Simulation summary

Task: estimate the DFT-PBE result for hexagonal Cu$_7$AuIn$_4$ (P$\bar{6}$m2) (at 8 GPa).
Answer: D(E) averaged from about 0.4 eV below to about 0.4 eV above E$_F$ 0.196 states/eV per atom

Task: estimate the DFT-PBE result for orthorhombic RuMo$_3$Si$_8$ (Cmmm) (+2% uniaxial strain along [010], other dimensions held).
Answer: D(E) averaged from about 0.4 eV below to about 0.4 eV above E$_F$ 0.369 states/eV per atom

Q: What does LAK give for cubic FeNi$_2$O$_4$ (Fd$\bar{3}$m) (remark: doubtful)?
A: The D(E) averaged from about 0.4 eV below to about 0.4 eV above E$_F$ is 0.777 states/eV per atom.

Task: estimate the DFT-PBEsol result for Fe3Pt4Ni5 (Amm2) (+4.5% biaxial strain in the (010) plane) (remark: doubtful: the average over energy may be far from the value at the Fermi level itself, and can even change the other way).
Answer: D(E) averaged from about 0.4 eV below to about 0.4 eV above E$_F$ 0.974 states/eV per atom

Q: What does PBE+SOC give for hexagonal TaMo$_2$C$_3$ (P$\bar{6}$m2) (+1.6% uniaxial strain along [0001])?
A: The D(E) averaged from about 0.4 eV below to about 0.4 eV above E$_F$ is 0.401 states/eV per atom.

Q: What does DFT-r2SCAN give for TaTiCo6Al4 (Pmm2)?
A: The D(E) averaged from about 0.4 eV below to about 0.4 eV above E$_F$ is 0.334 states/eV per atom, the spin polarization near the Fermi level is 58.45 % and the largest atomic spin magnetic moment is 0.909 μB.

Task: estimate the DFT-r2SCAN result for monoclinic PbSi$_5$C$_5$Sn (Cm).
Answer: D(E) averaged from about 0.4 eV below to about 0.4 eV above E$_F$ 0.154 states/eV per atom

Task: estimate the DFT-PBEsol result for hexagonal HfZrN$_2$ (P$\bar{6}$m2) (P-6m2 order with 25% unlike pairs).
Answer: D(E) averaged from about 0.4 eV below to about 0.4 eV above E$_F$ 0.256 states/eV per atom

Q: What does PBE+D3(BJ) give for trigonal Pt$_4$Se$_5$Te$_3$ (P3m1) (+2% uniaxial strain along [1-100])?
A: The D(E) averaged from about 0.4 eV below to about 0.4 eV above E$_F$ is 0.328 states/eV per atom, the strain energy is 3.244 meV atom⁻¹ and the uniaxial tensile stress (negative in compression) is 2.509 GPa.

Q: What does PBE+D3(BJ) give for monoclinic Nb$_3$MoS$_8$ (Cm) (-1.2% biaxial strain in the (100) plane)?
A: The D(E) averaged from about 0.4 eV below to about 0.4 eV above E$_F$ is 0.508 states/eV per atom, the strain energy is 4.530 meV atom⁻¹ and the direction-averaged in-plane stress σ$_{ip}$ (positive for tension) is -3.127 GPa.

Q: What does DFT-PBEsol give for tetragonal MnFe$_3$Ni$_{12}$ (P4/mmm) (-1.6% biaxial strain in the (001) plane)?
A: The D(E) averaged from about 0.4 eV below to about 0.4 eV above E$_F$ is 0.845 states/eV per atom, the spin polarization near the Fermi level is -37.44 %, the largest atomic spin magnetic moment is 3.068 μB, the strain energy is 5.456 meV atom⁻¹ and the direction-averaged in-plane stress σ$_{ip}$ (positive for tension) is -5.191 GPa.

Task: estimate the r2SCAN+rVV10 result for TaPt3Se8 (P2/m).
Answer: D(E) averaged from about 0.4 eV below to about 0.4 eV above E$_F$ 0.334 states/eV per atom

Task: estimate the WC result for hexagonal trivanadium tetrasulfide (P6$_3$/m) (-0.8% uniaxial strain along [11-20]).
Answer: D(E) averaged from about 0.4 eV below to about 0.4 eV above E$_F$ 0.567 states/eV per atom

Q: What does WC give for tetragonal La$_2$NiIn$_5$Ga$_5$ (I$\bar{4}$m2)?
A: The D(E) averaged from about 0.4 eV below to about 0.4 eV above E$_F$ is 0.381 states/eV per atom.

Q: What does DFT (LDA) give for tetragonal Fe$_9$Pt$_2$Pd (P4/mmm)?
A: The D(E) averaged from about 0.4 eV below to about 0.4 eV above E$_F$ is 1.301 states/eV per atom, the spin polarization near the Fermi level is -33.32 % and the largest atomic spin magnetic moment is 2.657 μB.

Task: estimate the revPBE result for HfNbV2S8 (P2/m) (remark: doubtful: the average over energy may be far from the value at the Fermi level itself, and can even change the other way).
Answer: D(E) averaged from about 0.4 eV below to about 0.4 eV above E$_F$ 0.615 states/eV per atom